Calculated properties

* Ti2Ge3Si (space group Pmma), (102) surface: DFT (PBEsol) surface energy 1.4 J/m²